First-principles data

Crystal; Case; Theory; Remark; ETS − EIS without zero-point energy [eV]
O diffusing outward at the Ir(111) surface; 1.7 × 10¹⁴ O atoms/cm², migration from the most favorable site 2.15–4.3 Å deep to the most favorable one no deeper than 2.15 Å; r2SCAN+rVV10 on rescaled rev-vdW-DF2 geometries; "not checked against measurements; magnetic, but relaxed without spin; the saddle leads to a state with a displaced host atom; not the effective barrier, as the route passes a lower minimum that would trap the atom"; 2.23
diffusion of subsurface N toward the Si-terminated C54-TiSi₂(111) surface; axes a < b < c, the most weakly bound atom of an adsorbed layer of 4.4 N atoms/nm² (3 per cell), with the others left on the surface, from its most stable site 2.15 to 4.3 Å deep to that up to 2.15 Å deep; RPBE on rescaled rev-vdW-DF2 geometries; "not checked against measurements; the clean surface is partly reconstructed; a lower route may have been missed; not the effective barrier, as the route passes a lower minimum that would trap the atom"; 0.56
inward O diffusion at the FM Ni(111) surface; 4.2 at./nm² of adsorbed O (2 per simulation cell), weakest-bound atom migrating from the shallower (≤ 2.15 Å) to the deeper (2.15–4.3 Å) subsurface region, most stable site in each, others as surface spectators; BEEF-vdW on rescaled rev-vdW-DF2 geometries; "not checked against measurements; not the effective barrier, as the route passes a lower minimum that would trap the atom"; 1.20
oxygen in-diffusion at Pd(111); 10.1 at./nm² of adsorbed O (6 per simulation cell), weakest-bound atom migrating from the shallower (≤ 2.15 Å) to the deeper (2.15–4.3 Å) subsurface region, most stable site in each, others as surface spectators; RPBE on rescaled rev-vdW-DF2 geometries; "not checked against measurements; a host atom moved far off its site; metastable, as a structure with a displaced host atom lies lower; the saddle leads to a state with another adatom moved; not the effective barrier, as the route passes a lower minimum that would trap the atom"; 1.14